formula	symmetry	theory	magnetic moment per atom [μ_B/atom]
NaBaInSb2	I-4m2, no. 119	r2SCAN+rVV10	0.0
CaRhSb	P213, no. 198	r²SCAN	0.0
Ge2TeS	Cm	GGA-PBE	0.0
PON	C2	GGA-PBE	0.0
NaGaH4	I41/a, no. 88	r²SCAN	0.0
La2NiAlO6	C2/m, no. 12	r2SCAN+U	0.1
K2PtO2	Immm	HSE	0.0
NiRh3As2	P-4m2, no. 115	GGA-PBE	0.0